First-principles data

InGaAl2O6 [#146], at 2.5 GPa / WC / hole mass (harmonic mean over directions): 1.740 m_e
Janus SnSSe [P3m1] / LDA / energy of formation: -0.40 eV per atom
rock-salt YN [Fm-3m], +1.6% uniaxial strain along [110] / RPBE / energy relative to the unstrained cell: 3.248 meV/atom / uniaxial stress, positive in tension: 4.291 GPa
CGeSi [#74] / GGA-PBEsol / energy of formation: 0.68 eV per atom